We ran PET-OMat-S (machine-learned potential) on Pd3In2Sb [Cmcm] and found that its bulk modulus B is 89 GPa.

We ran r2SCAN meta-GGA on RhNi [I41/amd] and found that its density of states within about 0.4 eV of the Fermi energy is 1.561 states/eV per atom.